Relaxed structures from a DFT study of In on Si's site at the Si core of the Lomer edge dislocation in SiC (F-43m)

They can include metastable forms and reference structures, such as a clean host or a free molecule. Learned potentials proposed many of the starting structures, and made any amorphous part.

The defect in the dipole's cell (C280InSi279, charge -1), relaxed in r2SCAN:
560
Lattice="15.3561 -15.482 -1.5404 15.3562 15.482 1.5401 0 0 12.3218" pbc="T T T"
Si 15.313 -13.821 -0.001
C 13.915 -12.654 0
C 16.965 -12.724 0
Si 15.747 -9.396 0.001
Si 18.821 -9.434 0.004
Si 12.738 -9.32 -0.001
Si 9.729 -9.205 -0.001
C 14.277 -8.265 0.001
C 17.31 -8.297 0.003
C 20.431 -8.35 0.001
C 8.188 -8.194 -0.001
C 11.273 -8.209 -0.001
Si 6.65 -5.158 0.004
Si 9.735 -5.172 0.008
Si 12.743 -5.078 0.004
Si 15.734 -4.988 0.001
Si 18.823 -4.948 0
Si 21.968 -4.88 0
Si 25.123 -4.881 0
C 8.206 -4.199 0.017
C 5.161 -4.077 0.014
C 11.21 -4.072 0.009
C 14.171 -3.909 0.001
C 17.219 -3.861 0
C 20.342 -3.791 0
C 26.747 -3.792 0
C 23.545 -3.693 0
Si 7.029 -1.05 0.029
Si 9.333 -1.043 0
Si 4.175 -0.68 -0.004
Si 12.2 -0.682 -0.002
Si 1.124 -0.584 -0.001
Si 15.253 -0.585 -0.001
Si 18.357 -0.516 0
Si 28.732 -0.516 -0.001
Si 21.551 -0.364 0
Si 25.537 -0.364 0
C 15.066 -14.907 1.54
Si 14.074 -11.566 1.54
Si 17.123 -11.632 1.54
C 18.757 -10.555 1.54
C 15.664 -10.489 1.54
C 12.679 -10.377 1.539
Si 8.188 -7.183 1.541
Si 11.278 -7.193 1.543
Si 14.29 -7.198 1.542
Si 17.323 -7.187 1.541
Si 20.435 -7.202 1.54
Si 23.545 -7.209 1.54
C 6.64 -6.181 1.542
C 9.743 -6.19 1.546
C 12.784 -6.124 1.543
C 15.788 -6.08 1.541
C 18.868 -6.073 1.54
C 21.99 -6.035 1.54
Si 8.188 -3.178 1.544
Si 5.252 -3.02 1.542
Si 11.125 -3.02 1.541
Si 14.041 -2.823 1.54
Si 17.097 -2.759 1.54
Si 20.258 -2.666 1.54
Si 26.833 -2.667 1.54
Si 23.545 -2.537 1.54
C 9.606 -2.052 1.543
C 3.928 -1.76 1.54
C 12.448 -1.761 1.541
C 15.467 -1.672 1.54
C 18.561 -1.612 1.54
C 28.528 -1.612 1.54
C 21.772 -1.48 1.54
C 25.316 -1.48 1.54
Si 6.224 1.433 1.536
Si 10.142 1.43 1.538
Si 3.045 1.597 1.539
Si 13.328 1.594 1.539
Si 16.418 1.66 1.54
Si 19.439 1.758 1.54
Si 27.649 1.758 1.54
Si 22.255 2.086 1.54
Si 24.833 2.086 1.54
C 8.188 2.41 1.539
C 4.772 2.662 1.542
C 11.598 2.653 1.54
C 14.764 2.754 1.54
C 17.816 2.828 1.54
C 20.701 3.048 1.54
C 26.386 3.048 1.54
C 23.544 3.322 1.54
Si 6.622 5.945 1.541
Si 9.754 5.942 1.54
Si 12.904 6.038 1.54
Si 15.984 6.084 1.54
Si 18.994 6.164 1.54
Si 22.003 6.278 1.539
C 8.188 7.111 1.541
C 11.3 7.128 1.54
C 14.417 7.176 1.54
C 17.453 7.215 1.54
C 20.46 7.275 1.539
Si 18.99 10.403 1.547
Si 12.911 10.533 1.54
Si 16 10.493 1.54
C 14.514 11.621 1.541
C 17.562 11.574 1.54
C 6.771 -2.05 1.567
Si 15.313 -13.821 3.081
C 13.915 -12.653 3.08
C 16.966 -12.724 3.08
Si 15.748 -9.397 3.079
Si 18.822 -9.434 3.076
Si 12.741 -9.324 3.08
Si 9.73 -9.208 3.08
C 14.279 -8.268 3.08
C 17.31 -8.298 3.077
C 20.431 -8.35 3.079
C 8.188 -8.199 3.08
C 11.276 -8.216 3.08
Si 6.649 -5.164 3.08
Si 9.728 -5.168 3.08
Si 12.736 -5.075 3.08
Si 15.731 -4.988 3.081
Si 18.821 -4.948 3.08
Si 21.967 -4.88 3.08
Si 25.123 -4.881 3.08
C 8.191 -4.186 3.08
C 5.174 -4.066 3.081
C 11.2 -4.064 3.08
C 14.166 -3.907 3.081
C 17.216 -3.86 3.08
C 20.341 -3.79 3.08
C 26.748 -3.791 3.08
C 23.545 -3.693 3.08
Si 7.037 -1.04 3.08
Si 9.337 -1.042 3.08
Si 4.178 -0.68 3.08
Si 12.196 -0.679 3.08
Si 1.127 -0.584 3.08
Si 15.25 -0.584 3.08
Si 18.355 -0.516 3.08
Si 28.734 -0.516 3.08
Si 21.551 -0.364 3.08
Si 25.538 -0.364 3.08
C 5.894 0.38 3.08
C 10.481 0.375 3.08
C 2.797 0.514 3.08
C 13.578 0.512 3.08
C 16.666 0.575 3.08
C 19.762 0.672 3.08
C 27.326 0.672 3.08
C 22.725 1.069 3.08
C 24.363 1.068 3.08
Si 8.187 3.572 3.08
Si 4.903 3.763 3.08
Si 11.468 3.757 3.08
Si 14.608 3.847 3.08
Si 17.658 3.917 3.08
Si 20.609 4.101 3.08
Si 26.479 4.1 3.08
Si 23.544 4.289 3.08
C 6.595 4.784 3.08
C 9.78 4.782 3.08
C 12.972 4.919 3.08
C 16.066 4.989 3.08
C 19.053 5.107 3.08
C 22.013 5.269 3.079
C 25.075 5.269 3.079
Si 11.297 8.276 3.081
Si 14.406 8.288 3.08
Si 17.441 8.281 3.082
Si 20.457 8.295 3.081
C 9.744 9.446 3.081
C 12.864 9.406 3.081
C 15.941 9.398 3.081
C 18.945 9.354 3.084
Si 14.637 12.723 3.08
Si 17.692 12.659 3.08
C 16.265 13.811 3.08
C 15.063 -14.907 4.621
Si 14.072 -11.565 4.621
Si 17.118 -11.629 4.619
C 15.66 -10.488 4.62
C 18.746 -10.543 4.611
C 12.677 -10.376 4.621
Si 8.188 -7.183 4.62
Si 11.278 -7.193 4.618
Si 14.29 -7.199 4.619
Si 17.324 -7.19 4.619
Si 20.435 -7.204 4.62
Si 23.544 -7.21 4.621
C 6.64 -6.182 4.619
C 9.743 -6.19 4.615
C 12.784 -6.125 4.618
C 15.789 -6.082 4.62
C 18.868 -6.074 4.62
C 21.989 -6.035 4.62
Si 8.188 -3.178 4.617
Si 5.252 -3.02 4.619
Si 11.125 -3.02 4.62
Si 14.041 -2.823 4.621
Si 17.097 -2.759 4.621
Si 20.257 -2.666 4.621
Si 26.833 -2.667 4.621
Si 23.545 -2.537 4.621
C 6.772 -2.05 4.594
C 9.606 -2.052 4.619
C 3.928 -1.76 4.621
C 12.448 -1.761 4.62
C 15.467 -1.672 4.62
C 18.561 -1.612 4.621
C 28.528 -1.612 4.62
C 21.772 -1.48 4.621
C 25.316 -1.48 4.621
Si 6.224 1.433 4.625
Si 10.142 1.43 4.623
Si 3.045 1.597 4.622
Si 13.328 1.594 4.622
Si 16.418 1.661 4.621
Si 19.439 1.758 4.621
Si 27.649 1.758 4.621
Si 22.255 2.086 4.621
Si 24.833 2.086 4.621
C 8.188 2.41 4.622
C 4.772 2.662 4.619
C 11.598 2.653 4.621
C 14.764 2.755 4.621
C 17.816 2.829 4.621
C 20.701 3.048 4.621
C 26.386 3.048 4.62
C 23.544 3.323 4.621
Si 6.622 5.945 4.62
Si 9.754 5.942 4.621
Si 12.904 6.037 4.62
Si 15.982 6.081 4.62
Si 18.993 6.162 4.62
Si 22.002 6.275 4.62
C 8.188 7.111 4.62
C 11.3 7.128 4.62
C 14.417 7.175 4.62
C 17.45 7.211 4.62
C 20.459 7.271 4.62
Si 18.995 10.406 4.621
Si 12.912 10.533 4.621
Si 16 10.492 4.621
C 14.515 11.621 4.621
C 17.565 11.573 4.621
C 8.206 -4.199 6.144
C 5.161 -4.077 6.147
Si 7.03 -1.05 6.132
Si 4.89 3.782 6.149
Si 15.305 -13.821 6.162
C 13.909 -12.653 6.161
C 16.952 -12.72 6.159
Si 15.745 -9.396 6.16
Si 18.821 -9.437 6.159
Si 12.737 -9.32 6.161
Si 9.729 -9.205 6.162
C 20.429 -8.351 6.16
C 14.277 -8.265 6.16
C 17.31 -8.299 6.16
C 8.188 -8.194 6.162
C 11.272 -8.209 6.162
Si 6.65 -5.158 6.157
Si 9.735 -5.172 6.152
Si 12.743 -5.079 6.157
Si 15.735 -4.989 6.16
Si 18.822 -4.949 6.16
Si 21.968 -4.881 6.161
Si 25.122 -4.881 6.161
C 11.211 -4.072 6.152
C 14.171 -3.91 6.159
C 17.219 -3.861 6.16
C 20.342 -3.791 6.161
C 26.747 -3.792 6.161
C 23.545 -3.693 6.161
Si 9.333 -1.043 6.161
Si 4.175 -0.68 6.164
Si 12.2 -0.682 6.162
Si 1.124 -0.584 6.162
Si 15.253 -0.585 6.161
Si 18.357 -0.516 6.161
Si 28.732 -0.516 6.161
Si 21.551 -0.364 6.161
Si 25.537 -0.364 6.161
C 5.883 0.376 6.16
C 10.485 0.371 6.162
C 2.792 0.515 6.161
C 13.581 0.511 6.161
C 16.668 0.574 6.161
C 19.763 0.673 6.161
C 27.324 0.672 6.161
C 22.725 1.069 6.161
C 24.362 1.068 6.161
Si 8.186 3.572 6.166
Si 11.47 3.759 6.162
Si 14.61 3.848 6.161
Si 17.659 3.917 6.161
Si 20.609 4.101 6.161
Si 26.478 4.1 6.161
Si 23.544 4.289 6.161
C 6.592 4.788 6.159
C 9.781 4.783 6.161
C 12.974 4.92 6.16
C 16.067 4.99 6.161
C 19.054 5.107 6.161
C 22.013 5.269 6.162
C 25.074 5.269 6.162
Si 11.297 8.276 6.161
Si 14.406 8.288 6.161
Si 17.441 8.281 6.159
Si 20.457 8.295 6.16
C 9.743 9.446 6.161
C 12.864 9.406 6.161
C 15.941 9.398 6.161
C 18.945 9.354 6.157
Si 14.637 12.723 6.161
Si 17.692 12.659 6.162
C 16.265 13.811 6.161
C 6.764 -2.13 7.554
C 15.046 -14.908 7.701
Si 14.07 -11.564 7.701
Si 17.114 -11.63 7.701
C 15.658 -10.486 7.701
C 18.745 -10.548 7.701
C 12.675 -10.375 7.702
Si 8.187 -7.176 7.702
Si 11.274 -7.186 7.702
Si 14.289 -7.197 7.701
Si 17.324 -7.191 7.701
Si 20.434 -7.204 7.701
Si 23.544 -7.211 7.701
C 6.641 -6.171 7.702
C 9.739 -6.177 7.702
C 12.783 -6.121 7.7
C 15.789 -6.082 7.701
C 18.868 -6.074 7.701
C 21.989 -6.036 7.701
Si 8.189 -3.179 7.68
Si 5.248 -3.019 7.687
Si 11.143 -3.032 7.691
Si 14.05 -2.825 7.7
Si 17.102 -2.76 7.701
Si 20.259 -2.667 7.701
Si 26.832 -2.667 7.701
Si 23.545 -2.538 7.701
C 9.631 -2.072 7.682
C 3.922 -1.755 7.703
C 12.464 -1.766 7.7
C 15.476 -1.674 7.701
C 18.565 -1.613 7.701
C 28.524 -1.613 7.701
C 21.774 -1.48 7.701
C 25.315 -1.481 7.701
Si 10.162 1.424 7.708
Si 6.157 1.461 7.702
Si 3.028 1.601 7.703
Si 13.339 1.593 7.703
Si 16.423 1.66 7.702
Si 19.441 1.758 7.701
Si 27.645 1.758 7.701
Si 22.255 2.086 7.701
Si 24.832 2.086 7.701
C 8.184 2.419 7.707
C 4.736 2.702 7.676
C 11.608 2.655 7.7
C 14.771 2.756 7.701
C 17.819 2.829 7.701
C 20.702 3.049 7.701
C 26.384 3.048 7.701
C 23.543 3.322 7.701
Si 6.619 5.943 7.701
Si 9.755 5.942 7.702
Si 12.905 6.038 7.701
Si 15.984 6.084 7.702
Si 18.994 6.164 7.702
Si 22.003 6.278 7.702
C 8.187 7.11 7.701
C 11.3 7.129 7.701
C 14.418 7.176 7.701
C 17.453 7.215 7.702
C 20.46 7.275 7.702
Si 18.99 10.403 7.695
Si 12.911 10.533 7.701
Si 16 10.493 7.701
C 14.513 11.62 7.701
C 17.562 11.574 7.701
Si 15.305 -13.821 9.24
C 13.909 -12.652 9.242
C 16.951 -12.72 9.243
Si 15.745 -9.396 9.242
Si 18.821 -9.437 9.243
Si 12.737 -9.319 9.241
Si 9.728 -9.204 9.241
C 20.429 -8.351 9.242
C 14.276 -8.264 9.242
C 17.309 -8.299 9.242
C 8.188 -8.192 9.241
C 11.272 -8.208 9.241
Si 9.724 -5.154 9.241
Si 6.651 -5.147 9.241
Si 12.74 -5.075 9.241
Si 15.735 -4.989 9.241
Si 18.823 -4.949 9.241
Si 21.968 -4.881 9.241
Si 25.123 -4.881 9.241
C 8.19 -4.167 9.241
C 5.176 -4.053 9.241
C 11.208 -4.064 9.241
C 14.172 -3.91 9.241
C 17.22 -3.861 9.241
C 20.342 -3.791 9.241
C 26.747 -3.792 9.241
C 23.545 -3.693 9.241
Si 9.494 -1.071 9.241
In 7.147 -0.875 9.241
Si 4.157 -0.652 9.241
Si 12.242 -0.678 9.241
Si 1.109 -0.58 9.241
Si 15.269 -0.585 9.241
Si 18.362 -0.516 9.241
Si 28.726 -0.515 9.241
Si 21.553 -0.364 9.241
Si 25.536 -0.364 9.241
C 10.581 0.376 9.242
C 2.748 0.513 9.242
C 13.617 0.51 9.241
C 5.669 0.551 9.241
C 16.681 0.574 9.241
C 19.768 0.672 9.241
C 27.318 0.671 9.241
C 22.726 1.069 9.241
C 24.361 1.068 9.241
Si 8.185 3.573 9.241
Si 4.888 3.773 9.241
Si 11.472 3.759 9.241
Si 14.612 3.848 9.242
Si 17.66 3.918 9.242
Si 20.61 4.102 9.242
Si 26.476 4.101 9.242
Si 23.543 4.289 9.242
C 6.589 4.786 9.241
C 9.783 4.784 9.241
C 12.975 4.921 9.241
C 16.069 4.991 9.242
C 19.055 5.108 9.242
C 22.014 5.271 9.242
C 25.073 5.27 9.242
Si 11.298 8.277 9.241
Si 14.407 8.289 9.241
Si 17.445 8.286 9.242
Si 20.46 8.302 9.242
C 9.743 9.445 9.241
C 12.864 9.406 9.241
C 15.942 9.399 9.241
C 18.95 9.363 9.242
Si 14.635 12.723 9.241
Si 17.692 12.664 9.242
C 16.259 13.81 9.241
C 15.063 -14.907 10.781
Si 14.071 -11.564 10.781
Si 17.117 -11.628 10.783
C 15.66 -10.487 10.783
C 18.746 -10.543 10.791
C 12.676 -10.375 10.781
Si 8.187 -7.176 10.781
Si 11.274 -7.186 10.781
Si 14.289 -7.197 10.782
Si 17.324 -7.19 10.783
Si 20.435 -7.204 10.782
Si 23.544 -7.21 10.781
C 6.641 -6.171 10.781
C 9.739 -6.176 10.781
C 12.783 -6.121 10.783
C 15.789 -6.081 10.782
C 18.868 -6.074 10.782
C 21.99 -6.035 10.782
Si 8.189 -3.179 10.803
Si 5.248 -3.019 10.796
Si 11.143 -3.032 10.792
Si 14.05 -2.825 10.782
Si 17.102 -2.76 10.782
Si 20.259 -2.667 10.781
Si 26.832 -2.667 10.781
Si 23.546 -2.537 10.781
C 9.631 -2.072 10.8
C 3.922 -1.755 10.779
C 12.463 -1.766 10.783
C 15.476 -1.674 10.782
C 18.565 -1.613 10.782
C 28.524 -1.613 10.781
C 21.774 -1.48 10.781
C 25.315 -1.481 10.781
Si 10.162 1.424 10.775
Si 6.157 1.461 10.78
Si 3.027 1.601 10.78
Si 13.339 1.593 10.78
Si 16.424 1.66 10.781
Si 19.441 1.758 10.781
Si 27.645 1.758 10.781
Si 22.255 2.086 10.781
Si 24.832 2.086 10.781
C 8.184 2.419 10.776
C 4.736 2.702 10.806
C 11.608 2.655 10.783
C 14.771 2.756 10.782
C 17.819 2.829 10.782
C 20.702 3.048 10.782
C 26.384 3.048 10.782
C 23.543 3.322 10.781
Si 6.619 5.943 10.782
Si 9.755 5.942 10.781
Si 12.905 6.038 10.782
Si 15.985 6.084 10.782
Si 18.995 6.165 10.782
Si 22.003 6.279 10.782
C 8.187 7.11 10.782
C 11.301 7.129 10.782
C 14.418 7.176 10.782
C 17.454 7.216 10.782
C 20.461 7.277 10.782
Si 19 10.416 10.782
Si 12.912 10.533 10.782
Si 16.001 10.494 10.782
C 14.514 11.621 10.782
C 17.564 11.576 10.782
C 6.764 -2.13 10.929
C 5.883 0.376 12.323
C 10.485 0.371 12.321
C 2.792 0.515 12.322
C 13.581 0.511 12.322
C 16.668 0.574 12.322
C 19.763 0.672 12.322
C 27.324 0.672 12.322
C 22.725 1.068 12.322
C 24.362 1.068 12.322
Si 8.186 3.572 12.317
Si 4.89 3.782 12.333
Si 11.471 3.759 12.321
Si 14.61 3.848 12.322
Si 17.659 3.918 12.322
Si 20.61 4.102 12.322
Si 26.477 4.101 12.321
Si 23.543 4.289 12.321
C 6.592 4.788 12.324
C 9.781 4.783 12.322
C 12.974 4.921 12.322
C 16.068 4.991 12.322
C 19.055 5.108 12.322
C 22.014 5.27 12.321
C 25.074 5.27 12.321
Si 11.298 8.277 12.322
Si 14.407 8.289 12.322
Si 17.445 8.287 12.321
Si 20.46 8.302 12.321
C 9.743 9.446 12.322
C 12.864 9.406 12.322
C 15.942 9.399 12.322
C 18.95 9.363 12.321
Si 14.635 12.723 12.322
Si 17.692 12.664 12.321
C 16.259 13.81 12.322
